Calculated properties

- GaAl7N8 (Cm), Ti on Al's site, an ordered alloy, on the 4b site with 4 N neighbours at a mean 1.89 Å: DD-RSH-CAM (remark: this method missed its lab check on levels) ZPL energy for hole capture by the 0 charge state 3.85 eV, Franck-Condon shift dFC for capture of a hole by a center of charge 0 0.90 eV, mean phonon energy Eph for capture of a hole by the 0 charge state 87 meV, Huang–Rhys factor S (lower bound, hole capture, q = 0) 10.3, classical nonradiative hole-trapping barrier (defect charge 0 before capture) 2.43 eV, luminescence band maximum for radiative capture of a hole by the defect with charge 0 2.96 eV
- 0.5 ML O(3-fold hollow)/Mo(110)-(2×1), surface O atom (bonded to 3 Mo, and to Hf of the adsorbate; 0.1 Å above the adsorbate-free surface's top heavy atom; one of 2 alike) beside intact adsorbed HfCl4, coverage 0.89 per nm²: r2SCAN ΔSCF on r2SCAN+rVV10 geometries (remark: its lab check passed, but had no case like this; at best metastable, as a reacted form is lower) BE(O 1s) relative to the Fermi edge with single-line experimental calibration 530.73 eV
- zinc-blende GaAs (F-43m), Ag on Ga's site, charge -2, no free-carrier scattering, 1e20 defects/cm³: HSE06 (partly with r2SCAN force constants) + T-matrix and Boltzmann transport (remark: the same calculation in r2SCAN missed its lab check on dopants that give free carriers) lattice thermal conductivity κL at 300 K in the mass-only approximation for defect scattering 40.6 W m-1 K-1
- 3C-silicon carbide, P(Si)–V(C) center, in its lowest form at each charge: hybrid DFT (HSE06) (remark: not checked against measurements) (+/2+) charge transition level above the VBM 1.07 eV, pressure dependence of the (+2/+1) level above EV, d(ET − EV)/dP -4 meV/GPa, pressure coefficient of the (+2/+1) transition level relative to the conduction band, as depth below the CBM 2 meV/GPa
- adsorbate-free W (110) facet, C atom (bonded to 3 H and O) of intact adsorbed MeOH, coverage 0.88 per nm²: PBEsol ΔSCF on r2SCAN+rVV10 geometries (remark: not checked against measurements) core-level C 1s binding-energy shift (relative to C bonded to 3 H and O in gaseous MeOH, after adding the adsorbate-free surface's work function) -1.12 eV
- Cu–ligand bond scission in Cu(CH3C(O)CHC(CH2)O)(acac)* yielding Cu(acac)* + CH3C(O)CHC(CH2)O* on Cu(111), acac: acetylacetonate: rev-vdW-DF2 (remark: this method missed its lab check) intrinsic activation energy of the surface step, from the adsorbed reactant 0.47 eV
- the gas-phase dissociative ionization e⁻ + n-C6H14 → CH3CH2CHCH2CH2CH3⁺ + H + 2 e⁻, parent molecule: hexane: CCSD(T)//ωB97X-D3(BJ) thermochemical onset at 0 K 11.18 eV
- Co_2 on clean Si(100)-p(2×2) with buckled dimers, unreacted with the surface: r2SCAN+rVV10 (remark: this method missed its lab check; an atom lies within the surface; the flat form isn't level) energy of the heaped or upright form less the flat-lying form 0.30 eV
- polar orthorhombic (Pca21) HfO2 with Al on 12.5% of the cation sites and compensating vacancies on 3.12% of the O sites, with the dopants filling adjacent cation planes in turn, normal to the polar phase's a axis, stress-free, Hf28Al4O62 cell, single domain, axis 1 the long one and 3 along the polarization as counted from fluorite: r2SCAN+rVV10 (remark: not checked against measurements) C44 89 GPa, C55 51 GPa, C66 97 GPa
- alpha-quartz silica (P3_221, #154), Al(Si)–F(i) center, charge -1, spin 1/2, about C1 symmetry, nucleus: O with 1 Si at 1.70 Å and 1 Al at 1.83 Å, with the most spin: hybrid DFT (HSE06) site-projected net spin of p character (PAW sphere) 0.613 electrons
- reaction cyclo[C(C)CHCHCHCH]* → CHCHCHC(C)CH* on Ni-terminated δ-Ni2Si(100) (axes b < a < c): harmonic transition-state theory on optB88-vdW//rev-vdW-DF2 (remark: the same calculation in rev-vdW-DF2 missed its lab check on barriers) base-10 logarithm of the forward reaction rate constant in s⁻¹ at 200 °C -3.4, base-10 logarithm of the forward reaction rate constant in s⁻¹ at 300 °C -0.5, base-10 logarithm of the forward reaction rate constant in s⁻¹ at 400 °C 1.5, log10 of the reverse rate constant in s⁻¹ at 300 °C 5.1
- otherwise clean Si(001)-2×1, with its top two layers of Ge, reaction Cl* + H* → HCl(g) (recombinative desorption) at the two atoms of one dimer (Ge-Cl and Ge-H), 2.36 nm² cell: transition-state theory on HSE06-D3(BJ)//r2SCAN+rVV10 (remark: r2SCAN+rVV10 missed its lab check on barriers; the products lie above the transition state) base-10 logarithm of the barrier-crossing rate constant in s⁻¹ at 400 °C 1.1, base-10 logarithm of the barrier-crossing rate constant in s⁻¹ at 600 °C 3.9, base-10 logarithm of the barrier-crossing rate constant in s⁻¹ at 800 °C 5.7, base-10 logarithm of the barrier-crossing rate constant in s⁻¹ at 1000 °C 6.9